| compound | symmetry | system | functional | V/N [Å3/atom] |
|---|---|---|---|---|
| Hf3Zr2C4N | Cm | -3% biaxial strain parallel to (100) | GGA-PBEsol | 11.7 |
| ordered BaZr0.5Ti0.5S3 | P-3m1 | - | GGA-PBEsol | 23.3 |